Calculated properties

| Formula | Symmetry | Theory | Result |
|---|---|---|---|
| trigonal Rh2YCaAs2 | #164 | DFT (r2SCAN) | EFG Vzz (Ca) -0.74 ×10²¹ V/m²; EFG asymmetry parameter η at the Ca site 0.00; magnitude of CQ(Ca) 0.727 MHz; highest zero-field quadrupole resonance frequency of the Ca nuclei 0.156 MHz; EFG Vzz (Y) -1.65 ×10²¹ V/m²; EFG asymmetry parameter η at the Y site 0.00 |
| hexagonal PaK2F6 | #189 | DFT (r2SCAN) | EFG Vzz (K) 2.19 ×10²¹ V/m²; EFG asymmetry parameter η at the K site 0.01; magnitude of CQ(K) 3.20 MHz; highest zero-field quadrupole resonance frequency of the K nuclei 1.60 MHz |
| triclinic CoCuBrCl3 | #1 | r2SCAN+U+rVV10 | EFG Vzz (Cu) -13.2 ×10²¹ V/m²; EFG asymmetry parameter η at the Cu site 0.09; magnitude of CQ(Cu) 70.0 MHz; highest zero-field quadrupole resonance frequency of the Cu nuclei 35.0 MHz; EFG Vzz (Co) 2.58 ×10²¹ V/m²; EFG asymmetry parameter η at the Co site 0.26 |
| NbRh4In3 | I4/mmm | DFT (r2SCAN) | EFG Vzz (Nb) 0.31 ×10²¹ V/m²; EFG asymmetry parameter η at the Nb site 0.00; magnitude of CQ(Nb) 2.40 MHz; highest zero-field quadrupole resonance frequency of the Nb nuclei 0.400 MHz; EFG Vzz (Rh) -0.56 ×10²¹ V/m²; EFG asymmetry parameter η at the Rh site 0.78 |
| Zr3Co2PtAl3 | P-62m | DFT (r2SCAN) | EFG Vzz (Zr) 4.37 ×10²¹ V/m²; EFG asymmetry parameter η at the Zr site 0.69; magnitude of CQ(Zr) 18.6 MHz; highest zero-field quadrupole resonance frequency of the Zr nuclei 5.18 MHz; EFG Vzz (Co) 9.82 ×10²¹ V/m²; EFG asymmetry parameter η at the Co site 0.00 |
| orthorhombic Al3CuSc2YGe2 | #38 | DFT (r2SCAN) | EFG Vzz (Y) 1.74 ×10²¹ V/m²; EFG asymmetry parameter η at the Y site 0.35; EFG Vzz (Sc) 0.61 ×10²¹ V/m²; EFG asymmetry parameter η at the Sc site 0.07; magnitude of CQ(Sc) 3.26 MHz; highest zero-field quadrupole resonance frequency of the Sc nuclei 0.698 MHz |
| monoclinic NiTl3Cl6 | #14 | r2SCAN+U+rVV10 | EFG Vzz (Ni) -0.23 ×10²¹ V/m²; EFG asymmetry parameter η at the Ni site 0.49; magnitude of CQ(Ni) 0.893 MHz; highest zero-field quadrupole resonance frequency of the Ni nuclei 0.464 MHz |
| PbCdCoO4 | Imma | r2SCAN+U | EFG Vzz (Pb) -19.3 ×10²¹ V/m²; EFG asymmetry parameter η at the Pb site 0.67; EFG Vzz (Cd) 2.65 ×10²¹ V/m²; EFG asymmetry parameter η at the Cd site 0.77; EFG Vzz (Co) -10.4 ×10²¹ V/m²; EFG asymmetry parameter η at the Co site 0.67 |
| rhombohedral Zr3FeF15 | #167 | r2SCAN+U | EFG Vzz (Fe) 0.63 ×10²¹ V/m²; EFG asymmetry parameter η at the Fe site 0.00; EFG Vzz (Zr) -3.38 ×10²¹ V/m²; EFG asymmetry parameter η at the Zr site 0.16; magnitude of CQ(Zr) 14.4 MHz; highest zero-field quadrupole resonance frequency of the Zr nuclei 4.30 MHz |
| cubic Sn2Sr6N | #225 | DFT (r2SCAN) | EFG Vzz (Sr) -4.28 ×10²¹ V/m²; EFG asymmetry parameter η at the Sr site 0.00; magnitude of CQ(Sr) 31.6 MHz; highest zero-field quadrupole resonance frequency of the Sr nuclei 5.26 MHz; EFG Vzz (Sn) 0.00 ×10²¹ V/m²; EFG Vzz (N) 0.00 ×10²¹ V/m² |
| monoclinic Sc2TlK3O6 | #12 | DFT (r2SCAN) | EFG Vzz (Tl) 13.9 ×10²¹ V/m²; EFG asymmetry parameter η at the Tl site 0.05; EFG Vzz (Sc) 2.11 ×10²¹ V/m²; EFG asymmetry parameter η at the Sc site 0.01; magnitude of CQ(Sc) 11.2 MHz; highest zero-field quadrupole resonance frequency of the Sc nuclei 2.40 MHz |
| tetragonal PdSi | #129 | DFT (r2SCAN) | EFG Vzz (Pd) -4.30 ×10²¹ V/m²; EFG asymmetry parameter η at the Pd site 0.00; magnitude of CQ(Pd) 68.6 MHz; highest zero-field quadrupole resonance frequency of the Pd nuclei 20.6 MHz; EFG Vzz (Si) -3.43 ×10²¹ V/m²; EFG asymmetry parameter η at the Si site 0.00 |
| Cu2NiGeTe4 | I-42m | r2SCAN+rVV10 | EFG Vzz (Cu) -0.95 ×10²¹ V/m²; EFG asymmetry parameter η at the Cu site 0.00; magnitude of CQ(Cu) 5.05 MHz; highest zero-field quadrupole resonance frequency of the Cu nuclei 2.53 MHz; EFG Vzz (Ni) -0.48 ×10²¹ V/m²; EFG asymmetry parameter η at the Ni site 0.00 |
| monoclinic ZnAu2La2 | #12 | DFT (r2SCAN) | EFG Vzz (Zn) 5.27 ×10²¹ V/m²; EFG asymmetry parameter η at the Zn site 0.48; magnitude of CQ(Zn) 15.6 MHz; highest zero-field quadrupole resonance frequency of the Zn nuclei 4.48 MHz |
| monoclinic AuPbLiSe2 | #13 | r2SCAN+rVV10 | EFG Vzz (Se) 14.9 ×10²¹ V/m²; EFG asymmetry parameter η at the Se site 0.64 |
| LaCrB4 | Pbam | DFT (r2SCAN) | EFG Vzz (La) 3.93 ×10²¹ V/m²; EFG asymmetry parameter η at the La site 0.62; magnitude of CQ(La) 19.6 MHz; highest zero-field quadrupole resonance frequency of the La nuclei 4.02 MHz; EFG Vzz (Cr) 2.70 ×10²¹ V/m²; EFG asymmetry parameter η at the Cr site 0.19 |